Calculated properties

Within binary-encounter-Bethe (BEB) theory on G0W0 levels//ωB97X-D3(BJ), gaseous In(tBu)3 (name: tris(tert-butyl)indium) (remark: not checked against measurements) is found to have a total electron impact ionisation cross-section at 50 eV of 39.5 Å², a total electron impact ionisation cross-section at 70 eV of 41.4 Å², a total electron impact ionisation cross-section at 100 eV of 40.0 Å², a total electron impact ionisation cross-section at 200 eV of 31.5 Å², a total electron impact ionisation cross-section at 500 eV of 18.4 Å² and a total electron impact ionisation cross-section at 1000 eV of 11.2 Å².
Within rev-vdW-DF2//r²SCAN+rVV10, the etch step *AsH2 + *AsH → *As + AsH3(g) (AsH3 forming from AsH2 and a neighbouring AsH; once the site has reacted with 3 HCl) on bare In0.5Ga0.5As(110) (1.46 nm² cell) (remark: not checked against measurements; other bonds change too; the alloy is an ordered stand-in; the initial surface may have a lower form; the product's form varies between like surfaces) is found to have a reaction energy E$_{rxn}$ with the separated products as the final state of 0.31 eV.
An O atom (in C13H17O4Zr; bonded to 2 O) of the adsorbed product of the step O-Zr(MeCp)2(OMe)* + O3 → O-Zr(MeCp)(OMe)(MeCpO3)* (earlier: Zr(MeCp)2Me(OMe) binds at O-H and loses Me as CH4) on α-cristobalite SiO2(101) with 4.9 single silanols per nm² (coverage 0.61 per nm²) was studied in r²SCAN on r²SCAN+rVV10 geometries (remark: the product may have lower forms), where its Q$_{Bader}$ of O (ground state) equals -0.06 e.
the reaction Al(CH3CH(CH2)CH3)F* → Al(CH3CH(CH2)CH3)* + F* on Al-terminated Ni2Al3(10-11) was studied in rev-vdW-DF2 (remark: this method missed its lab check), where its activation energy (E$_a$) relative to the adsorbed reactant state equals 0.33 eV.
Within PBEsol on HSE06 geometries, a Si vacancy (charge -2; 2.1 Å into the Si0.5Ge0.5 from the interface; nearest its centre are Si at 1.1 Å, Si at 2.1 Å and Ge at 2.1 Å) in a stack of coherent epitaxial Si$_{0.5}$Ge$_{0.5}$ film on Si(001) (remark: atoms' shifts narrowly missed their lab check; one small model of the interface) is found to have a defect-induced initial-state Si 2p binding-energy shift for one atom 3.9 Å from the defect center (higher-valued of 2 site types at that distance) of -0.47 eV, a defect-induced initial-state Ge 2p CLS of a single atom at 3.9 Å from the centre of the defect of -0.52 eV, a defect-induced initial-state Ge 2p CLS of a single atom at 4.0 Å from the centre of the defect of -0.51 eV and a defect-induced initial-state Ge 2p CLS of a single atom at 4.4 Å from the centre of the defect of -0.35 eV.
Solute Ca atoms in V$_2$N (P$\bar{3}$1m) (rich limits from the elemental reference phases or the onset of spontaneous vacancy formation, neglecting secondary compound phases) was studied in PBEsol on r²SCAN geometries (remark: the same calculation in r2SCAN missed its lab check), where its activation energy for V-vacancy-mediated diffusion at equilibrium under V-rich conditions, referenced to the most stable site equals 5.23 eV and its equilibrium E$_a$ for V-vacancy-assisted diffusion from the ground-state site, N-rich equals 3.55 eV.
the reaction Cu(dmap)* → Cu* + dmap* on Al/Cu-terminated θ-CuAl2(101) (dmap: 1-dimethylamino-2-propoxide) was studied in RPBE//rev-vdW-DF2, where its activation energy (E$_a$) relative to the adsorbed reactant state equals 0.31 eV.
An O atom (bonded to 2 In and 1 Ga; 3.24 Å from the defect) (the higher in coupling of 2 such) at an O vacancy (charge +2; the missing O was bonded to 1 In and 2 Ga; nearest metals In at 2.4 Å, Ga at 2.9 Å, In at 3.3 Å, Ga at 3.4 Å and Ga at 3.5 Å) in amorphous In-Ga-O with In:Ga = 1:1 was studied in LAK on r²SCAN geometries (remark: such values missed their lab check; a learned potential made the glass; includes a lasting rearrangement of the glass), where its oxygen-17 quadrupolar coupling C_Q equals 5.59 MHz.
thermal ALD of Co on Co(0001) from Co(acac)2, then H2O (doses: 10 Pa for 2 s then 100 Pa for 10 s, with 5 s purges, acac: acetylacetonate) was studied in a mean-field microkinetic model on optB88-vdW//rev-vdW-DF2 (worse than guessing on published processes) (remark: this model missed its lab check; the model has no sink for the precursor's carbon, so any that stays limits growth; saturation is unsure, as dense layers rebuild the surface; self-limited growth, with solid C favoured), where its net growth per cycle (GPC) of Co at 200 °C equals 0.16 atoms/nm².
A surface Pt atom (bonded to 9 Pt, and to O of the adsorbate; 0.1 Å above the adsorbate-free surface's top heavy atom; one of 3 alike) beside intact adsorbed RuO4 on clean Pt(111) surface (areal coverage of 0.94 per square nanometer) was studied in RPBE ΔSCF on r²SCAN+rVV10 geometries (remark: its lab check passed, but had no case like this), where its Pt 4f7/2 core-level binding energy (CLBE, Fermi-level reference, aligned to one measured peak) equals 71.31 eV and its ΔE$_B$(Pt 4f7/2) relative to the substrate line equals 0.25 eV.
Within DFT-HSE06, the nitrogen interstitial in zinc-blende InP (F$\bar{4}$3m) (at the global minimum of its migration energy profile) (remark: a rival form or path lies close; the same calculation in r2SCAN missed its lab check) is found to have a relaxation volume (charge state +1, electron reservoir at the VBM) of 15.6 Å3 and a ΔV$_{rel}$ (q = +1, E$_F$ = E$_C$) of 29.8 Å3.
Within HSE06-D3(BJ)//r²SCAN+rVV10 with a CCSD(T) cluster correction, the etch step (*N)2(*NH)TiF + HF(g) → (*N)2TiF2···*NH2 (HF adding across the Ti-N back bond (to *NH); Ti in place of the reacting Si atom) on (0001) surface of β-Si$_3$N$_4$ terminated by NH$_2$ (6.0 nm⁻²) and NH (6.0 nm⁻²) (in-plane cell area of 1.50 nm²) (remark: not checked against measurements) is found to have a ΔE$_{ads}$ prior to reaction (< 0 when bound) of -0.68 eV and an E(product) − E(separated reactants) of -0.84 eV.